Simulation summary

When a substitutional cadmium impurity at the silver site (Cd<sub>Ag</sub>) (site 2 of 4) in tetragonal Ag-Ga-Sn compound Ag<sub>9</sub>Ga<sub>2</sub>Sn (P4/mmm, no. 123) (1 in 18) is calculated with WC (remark: doubtful), the density of states within about 0.4 eV of the Fermi energy is 0.306 states/eV per atom.

We ran HSE06 hybrid DFT on a substitutional molybdenum impurity at the platinum site (Mo<sub>Pt</sub>) in CaF2-type platinum dialuminide (1 in 16) and found that its density of states within about 0.4 eV of the Fermi energy is 0.335 states/eV per atom.